Compound	System	Theory	Number of atoms left out of place (interstitial, shifted or on another element's site)	Number of atoms that took a like atom's site	Final distance of the struck atom from its site [Å]
Sb2Te3 (antimony telluride)	Sb primary knock-on atom (PKA), tetradymite structure, PKA bonded to 6 Te, 140-atom supercell at 0 K, r2SCAN+rVV10 lattice, recoil along [-0.49 -0.51 1 -0.26], 24° from the nearest bond direction, impact parameter 1.3 Å with the Te atom 2.9 Å ahead, single trajectory at 13.1 eV recoil energy	r2SCAN molecular dynamics	2	1	4.1